When Sn at the Si position in β-Si3N4 (in its lowest form at each charge) is calculated with HSE (remark: not checked against measurements), the transition level above valence band (0/-2) is 4.26 eV, the pressure coefficient of the transition level's height above the valence band (0/-2) is -4 meV/GPa and the pressure coefficient of the transition level's depth below the conduction band (0/-2) is 18 meV/GPa.
We ran HSE06 on r2SCAN geometries on an added Mo atom in a-GeSe2 (mean over cells' lowest sites) (remark: not checked against measurements; a learned potential made the glass; the guest binds to a flaw of the glass in some cells; charge or spin leaves the guest in some cells; inside a band) and found that its transition level above valence band (+3/+2) is -0.46 eV.
When a P interstitial in monoclinic HfO2 in P21/c, No. 14 is calculated with HSE (remark: a lower state may be missing; an unsure finite-size correction; the host's gap may be too narrow; this method missed its lab check), the transition level above valence band (+5/+3) is 1.78 eV and the transition level below conduction band (+5/+3) is 3.91 eV.
We ran HSE on a vacant Al site in wurtzite AlN (in its lowest form at each charge) (remark: not checked against measurements) and found that its transition level above valence band (-2/-3) is 2.85 eV, its pressure coefficient of the transition level's height above the valence band (-2/-3) is 9 meV/GPa and its pressure coefficient of the transition level's depth below the conduction band (-2/-3) is 35 meV/GPa.
When Cl on N's site in GaAl7N8 in Cm (an ordered alloy, on the 4b site with 3 Al + 1 Ga neighbours at a mean 1.90 Å) is calculated with r2SCAN with HSE06 band edges (remark: the host's gap may be too narrow), the transition level above valence band (+2/+1) is 4.28 eV, the transition level below conduction band (+2/+1) is 0.95 eV, the transition level above valence band (+1/0) is 4.67 eV and the transition level below conduction band (+1/0) is 0.56 eV.
When Ag on W's site in free-standing monolayer 2H-WSe2 is calculated with r2SCAN+rVV10 (remark: such values missed their lab check), the transition level above valence band (-1/-2) is 2.07 eV, the transition level below conduction band (-1/-2) is -0.37 eV and the transition level relative to the vacuum level (-1/-2) is -3.27 eV.
When a pair made of a F interstitial and As at the Si position in 4H-SiC (in its lowest form at each charge) is calculated with r²SCAN (remark: the pair may not be bound; not checked against measurements), the transition level above valence band (+2/0) is 0.08 eV, the pressure coefficient of the transition level's height above the valence band (+2/0) is -5 meV/GPa and the pressure coefficient of the transition level's depth below the conduction band (+2/0) is 8 meV/GPa.
When a Cr interstitial in α-AlF3 is calculated with r2SCAN with HSE06 band edges (remark: a lower state may be missing; less sure for a partly filled d or f shell; the host's gap may be too narrow; the guest may have taken a host atom's site), the transition level above valence band (+1/-1) is 9.44 eV and the transition level below conduction band (+1/-1) is 1.08 eV.